DFT results

We ran PBEsol on migration of the Re_{Pt}–v_{Pt} pair in Pt (platinum) (path: the lowest for long-range travel) and found that its barrier height for migration is 2.92 eV.
When cleavage through a sheet of interstitial Ni in the (111) plane of Si (Fd-3m) (1.95 Ni per nm² or 1 per 4 primitive cells of the plane, neutral cell, cut between atomic planes 2.36 Å apart, with Ni on the relaxed surface after cleaving) is calculated with r2SCAN (remark: may depend on the slab's thickness), the workfunction (of the face with Ni) is 4.72 eV.
When the aqueous cleavage of the Ti-N bond of TiF3-NH2 (a cluster model of the oxidised surface of a nitride of Ti) by HO2⁻ (keeping its O-O bond) (3 further explicit waters, etchant at 1 mol/L, an alternative to the lowest path found, a path on which the metal first binds the new group) is calculated with PBE0-D3(BJ)/SMD//B3LYP-D4 (remark: this method missed its lab check; the metal has fewer neighbors than in many solids, so may react far more easily than its film; the metal may hold too few waters; ωB97M-V's barriers on metals are below measured ones), the ΔG‡(25 °C, largest rise from reactants or any earlier minimum) is 37.4 kJ mol⁻¹.
We ran HSE06 on an O vacancy near the polar 4H-SiC/SiO2 interfaces (model 3) (1.1 Å deep in amorphous SiO2 measured from interface 1, SiO2 on the (0001) Si face of 4H-SiC, site bonded to 2 Si atoms) (remark: one site in one model; a metastable level; this method missed its lab check) and found that its Fermi level above the amorphous SiO2 VBM at which charge states +1 and 0 have equal formation energy is 3.08 eV and its separation between the amorphous SiO2 conduction-band edge and the +1/0 trap level, E_C − E_t is 4.39 eV.
When an ordered monolayer of the phosphonic acid C6H2F5O3P (R-PO(OH)2 → RPO3H* + ½ H2, R = pentafluorophenyl) on pristine Cu(111) is calculated with BEEF-vdW on rev-vdW-DF2 geometries (remark: not checked against measurements; a small difference, which magnifies errors), the incremental reaction energy per added molecule (3.04 → 3.64 nm⁻², negative if exothermic) is -1.3 eV.
We ran HSE06 on a pair made of a hydrogen interstitial and a boron substitutional on aluminum in AlN (aluminium nitride) (overall spin moment 0 μB when the defect charge is +1, 1 μB when it is 0) (remark: one charge is never the lowest (negative U)) and found that its (+1/0) thermodynamic transition level above the valence band edge is 4.36 eV and its (+1/0) thermodynamic transition level below the conduction band edge is 1.23 eV.
When a chromium substitutional on titanium in rutile titanium(IV) oxide (overall spin moment 0 μB when the defect charge is +2, 1 μB when it is +1) is calculated with r2SCAN (remark: a lower electronic state was found; depends on the cell's size; such values missed their lab check), the PL band width W(0 K) for electron capture by the +2 state is 0.48 eV.
We ran r2SCAN on an O atom (bonded to 3 In and 1 Zn; 2.57 Å from the defect) at an O vacancy holding two H (charge 0; as two H on metals; the missing O was bonded to 4 In; nearest metals In at 2.1 Å, In at 2.2 Å, In at 2.4 Å, In at 2.6 Å and In at 3.8 Å) in non-crystalline In–Ga–Zn oxide with [In]:[Ga]:[Zn] = 3:1:1 (remark: such values missed their lab check; a learned potential made the glass; the structure isn't a minimum in HSE06) and found that its ¹⁷O C_Q is 2.10 MHz and its electric field gradient asymmetry parameter is 0.81.
When the etch step *SnF2 + HCl(g) → *SnF2-Cl + H (on 1 O) (HCl splitting its H-Cl bond) on fluorinated rutile SnO2(110) (4.7 nm⁻² terminal F, 4.7 nm⁻² bridging F) (initial Sn coordination: O at 2.02, O at 2.02, O at 2.03, O at 2.03, F at 2.08, F at 2.08 Å, lateral cell area 1.29 nm²) is calculated with r2SCAN+rVV10 (remark: not checked against measurements; sensitive to the slab's thickness), the transition-state energy relative to the separated reactants is 0.98 eV and the reverse barrier is 0.04 eV.
We ran r2SCAN on a carbon interstitial in ZrSi2 (zirconium disilicide) (Cmcm, no. 63) (energetically preferred site, C with 3 Si and 2 Zr neighbors, CH4 as the C source, H2 released) (remark: not checked against measurements) and found that its dissolution energy neglecting zero-point vibrations is 4.01 eV and its zero-point-corrected energy of solution ΔE_sol is 3.47 eV.
When a manganese substitutional on zinc in S3SeZn4 (P-43m, no. 215) (ordered phase of the alloy) is calculated with r2SCAN with HSE06 band edges (remark: a further charge may be stable; this method missed its lab check), the highest stable charge state is 1 e and the lowest stable charge state q is 0.00 e.
When a C atom (in a molecule with no bond to the surface; bonded to 3 H and C) of intact adsorbed Pt(MeCp)Me3 on hydroxylated α-Al2O3 (0001) facet with bridge-bonded OH at a surface concentration of 15.3/nm² (adsorbed at an areal density of 0.73/nm²) is calculated with HSE06 ΔSCF on r2SCAN+rVV10 geometries (remark: its lab check passed, but had no case like this), the C 1s BE (vs. E_vac of the adsorbate-free surface, one-point calibration to experiment) is 289.83 eV.
When a pair made of a missing oxygen atom and a barium substitutional on hafnium in monoclinic hafnium(IV) oxide (charge state +1, total spin 1/2, O site with CN = 3 (avg. O–Hf 2.08 Å), point group ≈ C1) is calculated with HSE06 (remark: this charge is never the stable one), the total spin-up minus spin-down population of the Ba atoms is 0.03 electrons, the total spin-up minus spin-down population of the Hf atoms is -0.03 electrons and the total spin-up minus spin-down population of the O atoms is 1.00 electrons.
We ran r2SCAN+rVV10 on a loss peak (mostly the O-H stretch of weakly hydrogen-bonded OH bonded to Si) in the infrared difference spectrum (after less before, reacting groups only, field normal to the surface, 20 cm-1 line width) of the step O-HfCl3* + HCOOH → O-HfCl2(O2CH)* + HCl (earlier: HfCl4 binds at O-H and loses Cl as HCl) on α-cristobalite SiO2(101) surface with 4.9 single silanol groups per nm² (lateral cell size 1.6 nm²) (remark: not checked against measurements; the product may have lower forms) and found that its magnitude of the negative IR difference peak per cell, as the intensity of one line of equal height is 81 km/mol.
We ran rev-vdW-DF2 on Co(CO)3(NO)* ⟶ Co(CO)2(NO)* + CO* on Co/Si-terminated CoSi(100) with a prior CO areal density of 3.4 per nm² (simulation cell of 1.17 nm² in the surface plane) (remark: this method missed its lab check on clean surfaces' barriers; an adsorbed state may be short-lived; it may split as it lands; no saddle, as the path falls straight to the products; further bonds break past the saddle) and found that its energy barrier of the proposed pathway from the adsorbed reactant is 0.09 eV.
When a pair made of a sulfur substitutional on nitrogen and a lithium substitutional on gallium in GaN (gallium mononitride) (overall spin moment 2 μB when the defect charge is +1, 1 μB when it is 0) is calculated with r2SCAN + one-dimensional multiphonon theory with HSE06 coupling (remark: one charge would lose its carrier to a band; from an extrapolated curve; such values missed their lab check badly, and real capture can be far faster), the σ_p (direct multiphonon, 300 K, q = 0) is 2.8e-16 cm².
When a silicon substitutional on hafnium in HfZrO4 (hafnium zirconate) (Pc, no. 7) (overall spin moment 1 μB when the defect charge is +1, 0 μB when it is 0) is calculated with r2SCAN (remark: it has rearranged away from the named sites; from an extrapolated curve; such values missed their lab check), the reorganization energy in charge state +1, from the optimized geometry of charge state 0 is 1.10 eV and the Huang–Rhys factor in charge state +1, starting from the geometry of charge state 0 is 33.
When an intermediate of the gas-phase protolysis Ti(N(CH3)2)2Cl2 + N2H4 → Ti(N(CH3)2)2(NH2NH)Cl + HCl (singlet, whose only reacting bonds are the old H-N and the new Ti-N) is calculated with ωB97X-D3(BJ), the S − S(separated reactants) at 298 K and 1 bar is -188.1 J/(mol K), the r(Cl–H) for the extra bond linking the two reactants is 2.08 Å, the Mayer bond index of the additional Cl–H bond joining the two reactants is 0.23 and the net Hirshfeld charge on the first reactant moiety is -0.35 e.
We ran PBEsol ΔSCF on r2SCAN+rVV10 geometries on a surface Ga atom (bonded to 3 O, and to N of the adsorbate; 1.2 Å below the adsorbate-free surface's top heavy atom) beside intact adsorbed Ga(NMe2)3 on a-InGaZnO4 with OH coverage of 6.9 nm⁻² (adsorbed at an areal density of 0.86/nm²) (remark: its lab check passed, but had no case like this; one small patch, and a learned potential made the glass; the surface is metastable, as it has a lower form; its calibration, in a metal, may not carry over; a bond of the surface opens) and found that its Ga 2p3/2 BE (vs. E_vac of the adsorbate-free surface, one-point calibration to experiment) is 1121.96 eV.
When a rhodium substitutional on lithium in ferroelectric lithium metatantalate is calculated with r2SCAN with HSE06 band edges, the E_ZPL (hole capture, initial charge 0) is 3.73 eV, the Franck-Condon shift d_FC for capture of a hole by a center of charge 0 is 1.26 eV, the mean phonon energy E_ph for capture of a hole by the 0 charge state is 56 meV, the lower bound on the HR factor for hole capture at charge 0 is 22.4, the classical activation barrier to radiationless hole capture at a centre of charge 0 is 1.21 eV and the full width at half maximum of the emission band at 300 K for hole capture at charge 0 is 0.70 eV.
We ran r2SCAN+rVV10 on 4-atom Re nucleus on a Rh(111) substrate (adsorbed without reacting with the surface) (remark: this method missed its lab check; the slab's magnetism may be an artefact) and found that its E(heaped or upright) − E(flat-lying) is 1.22 eV.
When C on B's site next to Si on B's site in h-BN (P63/mmc) (at the measured lattice, charge +1, spin 1/2, about C1 symmetry, nucleus: C with 3 N at 1.34 to 1.38 Å, part of the defect, 2.66 Å from the atom with the most spin) is calculated with DD-PBE0 on HSE06 geometries, the ¹³C Fermi contact term a is 2.33 MHz, the dipolar ¹³C hyperfine coupling constant T (A∥ = a_iso + 2T) is 3.55 MHz and the integrated spin magnetization in the atom's Voronoi volume is 0.031 electrons.
We ran PBEsol on HSE06 geometries on N on P's site next to a vacancy of Ga in zinc-blende GaP (F-43m) (charge -1, spin 1, about C3v symmetry, nucleus: P with 4 Ga at 2.36 to 2.39 Å, 3.93 Å from the atom with the most spin, mean of 6 alike) and found that its integrated spin magnetization in the atom's Voronoi volume is 0.042 electrons.
We ran optB88-vdW//rev-vdW-DF2 on the reaction Ru(PhEt)(chd)(g) + 5/2 (CH3)3CNH2(g) → Ru(s) + 43/4 C2H4(g) + 5/2 HCN(g) (PhEt: ethylbenzene, chd: 1,3-cyclohexadiene) (remark: this method missed its lab check, putting depositions too far uphill) and found that its ΔE_rxn (electronic) is 11.33 eV, its ΔG_rxn (200 °C, each gas at 1 bar) is 2.44 eV, its ΔG_rxn (300 °C, each gas at 1 bar) is 0.81 eV and its ΔG_rxn (400 °C, each gas at 1 bar) is -0.81 eV.
When the reaction Al(iPr-amd)Cl2* → AlCl2* + iPr-amd* on Al/Cu-terminated θ-CuAl2(101) (iPr-amd: N,N'-diisopropylacetamidinate) is calculated with RPBE//rev-vdW-DF2 (remark: this method puts whole depositions too far uphill), the reaction energy at infinite separation of the adsorbed species is 0.12 eV.
We ran HSE06 ΔSCF on r2SCAN+rVV10 geometries on an N atom (bonded to 2 C and Si) of intact adsorbed SiH3(NiPr2) on pristine (-111) facet of m-ZrO2 (adsorbed at an areal density of 0.75/nm²) (remark: not checked against measurements) and found that its N 1s core-level shift with respect to gaseous SiH3(NiPr2) (its N bound to 2 C and Si) is -0.68 eV.
We ran PW6B95-D3(BJ)//ωB97X-D3(BJ) on the gas-phase ligand exchange Rh(CH2CHCH2)3 + Al(N(CH3)2)3 → Rh(CH2CHCH2)2(N(CH3)2) + Al(CH2CHCH2)(N(CH3)2)2 (remark: not checked against measurements) and found that its singlet TS enthalpy at 298 K with respect to the isolated reactants (step 1 of 2) is 50.8 kJ mol⁻¹.
When F migration along the Σ9 (114)[1-10] symmetric tilt GB of bcc Mo is calculated with r2SCAN (remark: this method missed its lab check), the interstitial F migration energy along [1-10] is 0.80 eV and the interstitial F migration energy along [22-1] is 2.98 eV.
We ran optB86b-vdW on r2SCAN geometries on W impurity in AlOs (Pm-3m, no. 221) (rich limits from the elemental reference phases or the onset of spontaneous vacancy formation, neglecting secondary compound phases) (remark: the same calculation in r2SCAN missed its lab check; may not be converged with the cell's size; this route is in doubt) and found that its equilibrium activation energy for diffusion by the Os vacancy mechanism, relative to its most stable site (Os-rich limit) is 5.56 eV and its equilibrium activation energy Q for diffusion via Os vacancies in the Al-rich limit, measured from its lowest-energy site is 3.34 eV.
We ran HISS on a gold substitutional on silicon in zinc-blende GeSi (alloy with ordered site occupancy, spin-only moment 2 μ_B at charge state +1, 1 μ_B at charge state 0) (remark: the spin is unsure; from an extrapolated curve; such barriers missed their lab check, and real ones can be far lower) and found that its hole capture barrier E_b (classical, CCD, initial charge state q = 0) is 0.04 eV.
We ran optB88-vdW//rev-vdW-DF2 on the reaction Hf(NH3)Cp2Cl2* → Hf(NH3)Cp2Cl* + Cl* on Hf/N-terminated HfN(100) (remark: the same calculation in rev-vdW-DF2 missed its lab check; no saddle, as the path falls straight to the products) and found that its energy barrier of the proposed pathway from the adsorbed reactant is 0.23 eV.
We ran r2SCAN+rVV10 on layered hexagonal (held flat) AlN with Mg on 25% of the cation sites and Hf on 25% of the cation sites, with the dopants filling whole columns along c (variable-cell relaxation to zero stress, Al24Mg12Hf12N48 supercell) (remark: not checked against measurements) and found that its a lattice parameter is 3.451 Å and its cell parameter c is 4.403 Å.